Calculated properties

r2SCAN+rVV10 predicts that the reaction MoCl5 → MoCl4* + Cl* at a full inhibitor layer of acetylacetone (enol) (bound by Hacac → C5H7O2* + ½ H2; 3.4 per nm²), less one molecule per cell, on TiN(100) (clean surface) (1.78 nm² cell) (remark: an unconfirmed saddle) has a transition-state Bader charge of the reacting Ti atom of 1.90 e, a transition-state Bader charge of the reacting Mo atom of 1.65 e and a transition-state Bader charge of the reacting Cl atom of -0.64 e.

r2SCAN+rVV10 gives the reaction [C6H6N]* + MoO2Cl2 → Cl* + [C6H6N]MoO2Cl at a full inhibitor layer of aniline (bound by aniline + OH* → C6H6N* + H2O; 2.7 per nm²), less one molecule per cell, on a-TiO2 (4.1 OH/nm²) (1.46 nm² cell) (remark: an unconfirmed saddle; one patch of a glass that a learned potential made) a transition-state Bader charge of the reacting Ti atom of 2.29 e, a transition-state Bader charge of the reacting N atom of -1.28 e, a transition-state Bader charge of the reacting Mo atom of 2.51 e and a transition-state Bader charge of the reacting Cl atom of -0.53 e.